Simulation summary

HSE06 ΔSCF on r2SCAN+rVV10 geometries gives an I atom (bonded to Ti) of intact adsorbed TiI4 on hydroxylated (-111) surface of monoclinic HfO2 with 2.3 terminal and 2.3 bridging OH groups per nm² (surface concentration Γ = 0.76 nm⁻²) (remark: its lab check passed, but had no case like this; a bond of the surface opens) an I 3d5/2 core-level binding energy (CLBE, from the surface's pre-adsorption vacuum level, aligned to one measured peak) of 624.65 eV.